Computed values

PET-OMAD-S (machine-learned potential) run on cubic Nb6TeSe (Pm-3) finished: transverse speed of sound in a polycrystal = 3.038 km/s, elastic Debye temperature = 389.8 K
PBEsol run on rhombohedral Ga3BP4 (R3m) finished: transverse speed of sound in a polycrystal = 3.881 km/s, elastic Debye temperature = 489.6 K
LDA run on orthorhombic Sc2InAlN4 (Cmmm) finished: transverse speed of sound in a polycrystal = 5.200 km/s, elastic Debye temperature = 781.0 K
PBEsol run on In3Ga5N8 (P3m1) finished: transverse speed of sound in a polycrystal = 3.446 km/s, elastic Debye temperature = 488.7 K